| Compound | Symmetry | Case | Method | net spin moment [Bohr magnetons per atom] |
|---|---|---|---|---|
| HfV2N3 | P-3m1 | on the lattice of HfZr2N3 | PBEsol | 0.16 |
| Eu2STe | P4/mmm | -2% uniaxial deformation along [001] | PBE | 3.49 |
| Ni3Co3Fe2 | P4mm | - | RPBE | 1.51 |
| VNb2TaO8 | Pm | +2.25% shear strain between [010] and [100] | PBEsol | 0.21 |